Calculated properties

| formula | system | method | remark | result |
|---|---|---|---|---|
| AlH(CH3)2 + CH3CH(CH3)OH → Al(CH3CH(CH3)O)(CH3)2 + H2 (protonolysis, gas phase) | - | CCSD(T)//ωB97X-D3(BJ) | - | enthalpy of reaction at 298 K -135.4 kJ mol⁻¹ |
| AlH(CH3)2 adsorbed on the Al/Ir-terminated (110) surface of IrAl precovered with Al at 3.9 nm⁻² | A = 1.02 nm² | rev-vdW-DF2 | it may split as it lands | sum of net atomic Bader charges over the adsorbate -0.29 e; work-function difference between the surface with and without the adsorbate 0.27 eV; top harmonic vibrational frequency of the adsorbed species 3006 cm⁻¹ |
| Mo(110) (clean) | band of the twist of CH2 bonded to C and two Mo (mixed with the twist of CH2 bonded to C and three Mo; rock of CH2 bonded to C and two Mo; one mode per cell) at the reacting site after the step Et* → CH2=CH2* + H* (earlier: Et is adsorbed alone), simulation cell of 1.1 nm² | rev-vdW-DF2 | such values missed their lab check in r2SCAN+rVV10; the product may have lower forms | harmonic frequency 1090 cm⁻¹ |
| one P atom on free-standing monolayer h-BN with a single B vacancy whose 3 rim atoms are replaced by O | where it lands | r2SCAN+rVV10 | within the noise | highest harmonic vibrational frequency of the guest (sheet fixed) 56 cm⁻¹; 2nd highest harmonic vibrational frequency of the guest (sheet fixed) 44 cm⁻¹; wavenumber of the guest's 3rd highest vibration in the harmonic approximation (sheet immobilized) 27 cm⁻¹ |
| amorphous InGaO_x (In/Ga = 1/5) | Ga atom (bonded to 4 O; 1.56 Å from the defect) at an O vacancy (charge +2; the missing O was bonded to 3 Ga; nearest metals Ga at 1.6 Å, Ga at 2.0 Å, Ga at 2.1 Å, In at 2.9 Å and Ga at 3.6 Å) | DFT-r2SCAN | such values missed their lab check; a learned potential made the glass | ⁷¹Ga QCC (C_Q) -12.5 MHz; quadrupolar asymmetry parameter η_Q 0.75 |
| isolated Nb adatom on the bare InAs(110) surface | - | DFT-PBEsol | the same calculation in r2SCAN+rVV10 missed its lab check on barriers; the adatom is metastable, as it's lower once it enters or rearranges the surface; it may sink or react before it hops; it lies within the top layers, so is no ordinary adatom; functionals disagree on its spin | lowest hopping diffusion barrier 0.877 eV |
| reaction Ir(hfac)(CO)2(g) + CH3OH(g) + 7/2 O2(g) → Ir(s) + 3 CF2O(g) + 3 CO2(g) + 2 CO(g) + 3/2 H2(g) + H2O(g) | hfac: hexafluoroacetylacetonate | rev-vdW-DF2 | this method missed its lab check, putting depositions too far uphill | reaction energy from total electronic energies -12.58 eV; reaction Gibbs energy at 200 °C with all gaseous species at partial pressures of 1 bar -16.48 eV; reaction Gibbs energy at 300 °C with all gaseous species at partial pressures of 1 bar -17.19 eV; reaction Gibbs energy at 400 °C with all gaseous species at partial pressures of 1 bar -17.91 eV |
| Al(CH3)3 adsorbed on the ZrAl3(110) surface, D0₂₃ structure, Al-terminated | - | rev-vdW-DF2 | this method missed its lab check; some starts fell apart, so it may be short-lived | binding energy to the surface (negative if bound) -1.23 eV; formation energy E_f with respect to solid aluminum and gaseous CH4 and H2 0.78 eV |